Calculations on C4H10ONBr (P21/c) with HSE06 yield a calculated minimum direct band gap of 6.19 eV and a calculated E_g^SOC of 6.10 eV.
Calculations on LaGaSe2 (R-3m) with HSE06 yield a calculated minimum direct band gap of 2.12 eV.